Simulation summary

Q: What does r²SCAN give for Zn₉Sc₂Ca (R3̄m, rhombohedral)?
A: The spectral width of the indefinite-permittivity range is 0.00 eV and the mean imaginary part of the interband dielectric function from 800 to 2500 nm is 43.

Task: estimate the r²SCAN result for Ba2MgGa4Ge3 (P-4m2).
Answer: spectral width of the indefinite-permittivity range 0.05 eV and mean imaginary part of the interband dielectric function from 800 to 2500 nm 33

Q: What does r²SCAN give for Ga₃Pd₂RhMg₃ (P6̄2m, hexagonal)?
A: The spectral width of the indefinite-permittivity range is 0.00 eV and the mean imaginary part of the interband dielectric function from 800 to 2500 nm is 37.

Q: What does r²SCAN give for In₃Ir₂RhMg₃ (P6̄2m, hexagonal)?
A: The spectral width of the indefinite-permittivity range is 0.00 eV and the mean imaginary part of the interband dielectric function from 800 to 2500 nm is 26.